compound  space group  method  remark  mixing energy relative to Li2SiSe3 and Li2SiS3 in the Cc structure [meV atom⁻¹]
Li2SiSeS2  Cc, #9  r2SCAN+D3(BJ)  -  -9.760
Li2SiSe2S  Cc, #9  DFT (LDA)  doubtful: it includes the strain energy of another functional's geometry  -2.744